Simulation summary

A neutral Bi self-interstitial in La₆GeBi₂Te₃ (space group C2/m) (36 atoms/cell) was studied in HSE06, where its average DOS within approximately ±0.4 eV of the Fermi level equals 0.309 states/eV per atom.
Ti incorporated on the Al sublattice (next to 6 Al and 8 Ru) in Ru₂Al₃ (space group I4/mmm) (1/15 substitution) was studied in PBEsol, where its average DOS within approximately ±0.4 eV of the Fermi level equals 0.335 states/eV per atom.
Ca incorporated on the Mg sublattice in MgLa₂Pd₃As₄ (space group P4̄m2) (1/4 substitution) was studied in HSE12s, where its average DOS within approximately ±0.4 eV of the Fermi level equals 0.267 states/eV per atom.
NiPdAl₂Pb₂ (space group P4̄m2) was studied in PBEsol, where its average DOS within approximately ±0.4 eV of the Fermi level equals 0.337 states/eV per atom and its mixing enthalpy with respect to F4̄3m NiAlPb and F4̄3m PdAlPb equals 1.504 meV/atom.
PtGaSi (space group F-43m) was studied in HSE06, where its average DOS within approximately ±0.4 eV of the Fermi level equals 0.286 states/eV per atom.
Within r²SCAN, a neutral Zr vacancy (site 2 of 3) in Zr5C3N2 (space group R-3m) (40-atom cell) is found to have an average DOS within approximately ±0.4 eV of the Fermi level of 0.157 states/eV per atom.
BaSi2 (space group P6/mmm) was studied in MS1, where its average DOS within approximately ±0.4 eV of the Fermi level equals 0.503 states/eV per atom.
Within PBEsol, a neutral Ga vacancy (4-fold site) in Ba6Ga5O (space group R-3c) (24-atom cell) (remark: doubtful: the average over energy may be far from the value at the Fermi level itself, and can even change the other way) is found to have an average DOS within approximately ±0.4 eV of the Fermi level of 0.619 states/eV per atom.
Within HSE06+D3(BJ), Hf3TaSe8 (space group P2/m) is found to have an average DOS within approximately ±0.4 eV of the Fermi level of 0.226 states/eV per atom.
Within HSE12s, Sc substituting for Sb in Cu3SbSe4 (space group I-42m) (1 in 4) is found to have an average DOS within approximately ±0.4 eV of the Fermi level of 0.330 states/eV per atom.
A neutral Sc antisite on the Rh site (next to 7 Ga, 6 Rh and 1 Sc) in ScRh₆Ga₅ (space group C2/m) (36 atoms/cell) was studied in TASK, where its average DOS within approximately ±0.4 eV of the Fermi level equals 0.352 states/eV per atom.
Within HSE06, Sn incorporated on the Hf sublattice (site 2 of 2) in Hf₅NbN₆ (space group R32) (20% Sn substitution) is found to have an average DOS within approximately ±0.4 eV of the Fermi level of 0.185 states/eV per atom.